Calculated properties

| Formula | System | Functional | Remark | Result |
|---|---|---|---|---|
| CH<sub>3</sub>NH adsorbed on the TiSi<sub>2</sub> (131) facet terminated by silicon and titanium (C54 structure, a axis shortest, c axis longest) | - | RPBE//rev-vdW-DF2 | the same calculation in rev-vdW-DF2 missed its lab check | energy of formation from CH<sub>4</sub>(g), NH<sub>3</sub>(g) and H<sub>2</sub>(g) 0.52 eV |
| β-Si3N4(0001) with 6.0 NH2 and 6.0 NH per nm² | band of the antisymmetric Mo-F stretch of F bonded to Mo (mixed with the wag of NH2 bonded to Si; motion of the slab's own bonds; 5 modes per cell) at the reacting site before the step N-MoF5* + NH3 → N-MoF4(NH2)* + HF (earlier: MoF6 binds at N-H and loses F as HF; one surface proton had also moved), 1.5 nm² cell | rev-vdW-DF2 | not checked against measurements; less sure, as it couples to atoms that were held | surface-normal component of the infrared intensity per cell 61 km/mol |
| the gas-phase dissociation Hdmae⁺ → dmae⁺ (rearranged) + H | parent molecule: 2-dimethylaminoethanol, dmae: 2-dimethylaminoethoxyl radical | ωB97M-V//ωB97X-D3(BJ) | not checked against measurements | dissociation energy at 0 K 1.65 eV |
| the reaction Al(N(CH3)2)(Me-amd)* → Al(N(CH3)2)* + Me-amd* on Al/Sc-terminated Al3Sc(111) | Me-amd: N,N'-dimethylacetamidinate | r²SCAN+rVV10//rev-vdW-DF2 | the same calculation in rev-vdW-DF2 missed its lab check; DFT didn't follow the whole path | activation energy from the adsorbed reactant 1.15 eV |